orthorhombic CuVO$_{3}$ (Cmcm) | PET-OMat-S (machine-learned potential) | volume: 14 Å³ per atom